| compound | symmetry | case | method | remark | result |
|---|---|---|---|---|---|
| amorphous SiBCN (hydrogen content 8 at.%, cell composition Si₂₈B₂₄N₅₄C₈H₁₀) | - | reaction B-C + HBr → B-Br + H-C of one molecule with one B-C bond, at one 1.55 Å bond picked as typical, with the attacked B bonded to 2 N and 1 C, and the leaving C to 2 B and 2 Si at angles of 99°, 111° and 118° to the bond | PBE0-D3(BJ) on r2SCAN+rVV10 geometries | the glass is a bond-switching model; this glass's gap and easiest reactions may be those of defects; the molecule splits at another bond first | calculated gap of the cell at Γ (in the product) 4.33 eV |
| MgZnO₂(Pmc21):Nb_Mg 6.25%, 1.3×10²¹ cm⁻³ | - | ordered alloy, periodic array of neutral dopants, at the undoped r2SCAN lattice, no spin-orbit coupling | TASK on r2SCAN geometries | not checked against measurements | Fermi level above the conduction band edge 1.000 eV |
| RuSi | Pm-3m | He migration by the interstitial mechanism, under 1 bar of He, as if the solution stayed dilute and no compound formed | r2SCAN + harmonic transition-state theory | not checked against measurements; the barrier differs much at the rougher settings that chose the path | log10 of the permeability in atoms/(m s) (100 °C) -74.7; log10 of the permeability in atoms/(m s) (400 °C) -34.0; log10 of the permeability in atoms/(m s) (800 °C) -15.1 |
| reaction RhCl(CO)2* → RhCl(CO)* + CO* on Si-terminated MnP-type RhSi(011) (axes b < a < c) precovered with 12.6 H per nm² | - | 1.58 nm² cell | harmonic transition-state theory on optB88-vdW//rev-vdW-DF2 | the same calculation in rev-vdW-DF2 missed its lab check on clean surfaces' barriers; the barrier may be too high, as the path starts above the reactants' lowest state; the saddle has no imaginary mode on a rigid slab; the layer rearranges into a higher form than its reference, and a lower one may exist; may be too fast, as any rise to the separated fragments isn't counted | log10 of the reaction probability per collision from the gas (300 °C, if the layer doesn't block it) 0.0 |
| gas-phase reaction HfCpF3 → HfCpF2 + F | - | - | a collision-limit estimate on PBE0-D3(BJ) | not checked against measurements | log10 of an upper bound on the high-pressure rate constant in s⁻¹ (200 °C) -52.4; log10 of an upper bound on the high-pressure rate constant in s⁻¹ (300 °C) -40.3; log10 of an upper bound on the high-pressure rate constant in s⁻¹ (400 °C) -31.8 |
| antiparallel bilayer of MgCl2 on SnS2 with its upper layer shifted 7/12 of the cell's long diagonal from AbC CbA stacking | - | sites lettered from the bottom, anions in capitals, strained to a common lattice, AbC AcB is at 1/3 | r2SCAN+rVV10 | not checked against measurements | energy relative to AbC AcB stacking 6.64 meV per unit cell; interlayer spacing between the facing atomic planes 3.204 Å; electrostatic potential step (vacuum above minus below) 85.3 mV |
| amorphous HfO₂ with a surface OH density of 6.7 nm⁻² | - | reaction O-AlCl2* + H2O → O-AlCl(OH)* + HCl (co-reactant's ligand exchange; following O-H* + AlCl3 → O-AlCl2* + HCl; the grafted Al is bonded to one O and one OH of the surface), 1.19 nm² cell | transition-state theory on r2SCAN+rVV10 | this method missed its lab check on barriers; a lower path may exist; one patch of a glass that a learned potential made; the barrier may be largely the molecule's release from another site; the products lie above the transition state | log10 of the rate constant of crossing the barrier in s⁻¹ (from the adsorbed state, 400 °C) 4.7 |
| amorphous ternary oxide containing indium and gallium in a mole ratio of 1 to 1 | - | O atom (bonded to 1 In and 2 Ga; 2.52 Å from the defect) at an O vacancy holding one H (charge +1; as H on metal; the missing O was bonded to 3 Ga; nearest metals Ga at 1.7 Å, Ga at 2.0 Å, Ga at 2.3 Å, Ga at 3.3 Å and In at 3.5 Å) | LAK on r2SCAN geometries | such values missed their lab check; a learned potential made the glass | quadrupole coupling C_Q of ¹⁷O 5.48 MHz |
| amorphous phase of In-Ga-Zn-O with 5:1:6 cation stoichiometry | - | O atom (bonded to 3 In at 2.11 to 2.20 Å), defect-free, quenched sample 6 | HSE06 on r2SCAN geometries | such values missed their lab check; a learned potential made the glass | quadrupole coupling C_Q of ¹⁷O 4.00 MHz |
| bare Mo(110) | - | Cl atom (bonded to W, and to 2 Mo of the surface) of intact adsorbed WOCl4, coverage 0.89 per nm² | PBEsol ΔSCF on r2SCAN+rVV10 geometries | not checked against measurements; partly dissociated, with a bond stretched by over 18%; at best metastable, as a reacted form is lower | core-level Cl 2p3/2 binding-energy shift (relative to Cl bonded to W in gaseous WOCl4, after adding the adsorbate-free surface's work function) -2.10 eV |
| bare GaN(10-10) | - | surface Ga atom (bonded to 3 N, and to N of the adsorbate; level with the adsorbate-free surface's top heavy atom; Ga-N 1.92 to 1.96 Å, Ga-adsorbate N 1.96 Å) beside intact adsorbed Ti(NMe2)4, coverage 1.01 per nm² | r2SCAN ΔSCF on r2SCAN+rVV10 geometries | its lab check passed, but had no case like this; partly dissociated, with a bond stretched by over 18% | core-level Ga 2p3/2 binding-energy shift (relative to the substrate's own line) 0.39 eV; initial-state part of the Ga 2p3/2 shift (relative to the substrate's own line) 0.37 eV; final-state (screening) part of the Ga 2p3/2 shift (relative to the substrate's own line) 0.02 eV |
| a single Cu adatom on Ag(111) under 1.5% of biaxial compression | - | - | transition-state theory on PBEsol with r2SCAN+rVV10's prefactor | not checked against measurements | rate per path of hopping in the easiest direction (25 °C) 8.2e+10 s⁻¹ |
| one Ni adatom on the Au(111) surface biaxially compressed by 1.5% | - | - | r2SCAN+rVV10 | - | distance to the nearest Au atom (at its lowest site) 2.48 Å; height above the clean surface's outermost atom (at its lowest site) 1.80 Å; Bader charge (at its lowest site) 0.42 e; magnitude of its Hirshfeld spin moment (at its lowest site) 1.13 μB; energy in the hcp hollow less that in the fcc hollow 0.043 eV |
| α-cristobalite SiO₂(101) surface with 4.9 single silanol groups per nm² | - | surface O atom (bonded to Si, and to In of the adsorbate; 0.3 Å below the adsorbate-free surface's top heavy atom) beside the adsorbed product of the step O-InMe2* → O-In(CH2)* + CH4 (earlier: InMe3 binds at O-H and loses Me as CH4), coverage 0.61 per nm² | PBEsol ΔSCF on r2SCAN+rVV10 geometries | its lab check passed, but had no case like this; the product may have lower forms | core-level O 1s binding energy (from the vacuum level of the adsorbate-free surface, calibrated to one measured line) 536.66 eV; core-level O 1s binding-energy shift (relative to the substrate's own line) -1.28 eV |
| AlAs (F-43m) with 6.25% of the As atoms replaced by Se (1.4×10²¹ cm⁻³) | - | periodic array of neutral dopants, at the undoped r2SCAN lattice, no spin-orbit coupling | TASK on r2SCAN geometries | not checked against measurements | band velocity relative to the undoped band's (corrected for the array's band folding, at the Fermi surface) 1.03; spectral weight kept by the unfolded band (at the Fermi surface) 96 %; share of the band on Se (at the Fermi surface) 4.4 %; share of the band on the replaced atom before doping (at the Fermi surface) 2.4 % |
| interstitial N at the coincidence interface of B20 CoSi(001) with O-terminated α-quartz SiO2(0001) | - | one solute atom per 1.54 nm², matched at 8:7 surface cells, rotated by 0°, SiO2 strained by 2.9% and 1.8% | PBEsol | the same calculation in r2SCAN missed its lab check; an idealized interface, with no sites tried inside the SiO2; the partner has distorted; the host has moments that may be an artifact; the interface was relaxed in a higher electronic state; the fracture surfaces are metastable; the conductor would break within itself first; the bare oxygen-rich face may have a lower form | Rice-Wang change in the work of separation per solute atom (negative if embrittling) (solute on the CoSi fracture surface) -0.30 eV |
| single Pt adatom on bare W-terminated WC(0001) | - | - | transition-state theory on RPBE with r2SCAN+rVV10's prefactor | the same calculation in r2SCAN+rVV10 missed its lab check on barriers | rate per path of hopping in the easiest direction (25 °C) 140 s⁻¹; rate per path of hopping in the easiest direction (100 °C) 16000 s⁻¹; rate per path of hopping in the easiest direction (250 °C) 3.5e+06 s⁻¹; rate per path of hopping in the easiest direction (400 °C) 6.9e+07 s⁻¹ |
| m-HfO₂(001) on a-SiO₂ | - | O atom (bonded to 1 Si at 1.57 Å and 1 Hf at 1.96 Å with an angle of 158°; 4.3 Å from the defect's centre; 0.8 Å into the amorphous SiO2 from the interface) at interstitial H (charge -1; 0.5 Å into the amorphous SiO2 from the interface) in a stack | PBEsol ΔSCF on HSE06 geometries | atoms' shifts narrowly missed their lab check; one small model of the interface; includes this model's interface dipole | core-level O 1s binding-energy shift (relative to the mean line inside the monoclinic HfO2 without the defect) -0.30 eV; initial-state part of the O 1s shift (relative to the mean line inside the monoclinic HfO2 without the defect) -1.20 eV; final-state (screening) part of the O 1s shift (relative to the mean line inside the monoclinic HfO2 without the defect) 0.90 eV |
| the second transition state in the aqueous cleavage of the Si-N bond of Si(NHSiH3)2(OH)-NHSiH3 (a cluster model of silicon nitride) by water (helped by acetic acid) | - | 3 further explicit waters, etchant at 1 mol/L, associative path; at this point: Si-N breaks | B3LYP-D4/C-PCM | - | Si-N distance (bond to the leaving group) 2.460 Å; magnitude of the imaginary frequency 116 cm-1 |
| amorphous phase of In-Ga-Zn-O with 3:1:1 cation stoichiometry | - | Ga atom (bonded to 4 O; 3.73 Å from the defect) at interstitial H (charge +1; as a hydroxyl; nearest metals Zn at 2.4 Å, In at 2.6 Å, In at 2.7 Å, In at 2.8 Å and In at 3.4 Å) | r2SCAN | not checked against measurements; a learned potential made the glass; without the cell's charged background, about 0.2 eV higher per unit of positive charge; with the core hole its sign may differ | initial-state Ga 1s binding-energy shift (relative to its element's mean in the defect-free film) -0.08 eV; initial-state Ga 1s binding-energy shift (relative to the same atom without the defect) 0.01 eV |
| a Si vacancy near the interface of pseudomorphic Si0.5Ge0.5 on Si(001) | - | 2.1 Å into the Si0.5Ge0.5 from interface 1, at a site bonded to 1 Ge + 3 Si | r2SCAN | one site in one model; one charge is only metastable; the same calculation in HSE06 missed its lab check | transition level above valence band of Si0.5Ge0.5 (-1/-2) 0.45 eV |
| hexagonal GeO₂ | - | Y_Ge–Si_Ge complex, charge 0, spin 1/2, about C1 symmetry, nucleus: O with 1 Ge at 1.80 Å and 1 Y at 2.48 Å, with the most spin | DD-PBE0 on HSE06 geometries | a lower, rearranged state exists | isotropic ¹⁷O hyperfine coupling a -51.5 MHz; axial ¹⁷O hyperfine coupling b (A∥ = a + 2b) -138 MHz; quadrupole coupling eQVzz/h of ¹⁷O -14.7 MHz; net spin on the atom (in its Voronoi cell) 0.952 electrons |
| the aqueous cleavage of the Si-C bond of Si(OH)3-CF3 (a cluster model of a low-k film, as made or after a plasma) by F⁻ | - | 3 further explicit waters, etchant at 1 mol/L, associative path | r2SCAN-D4/SMD//B3LYP-D4 | this method missed its lab check | Gibbs energy barrier at 25 °C (largest rise from the reactants or any minimum reached first) 67.8 kJ/mol; log10 of the Eyring rate per bond in s⁻¹ (25 °C, 1 mol/L of etchant) 0.9 |
| ordered Hf₀.₅Zr₀.₅O₂ | P1̄ | Ca_Zr center, an ordered alloy | HSE06 | - | distance from the Ca atom to its nearest neighbour, O (charge -2) 2.20 Å; displacement of the Ca atom from the lattice site (charge -2) 0.06 Å |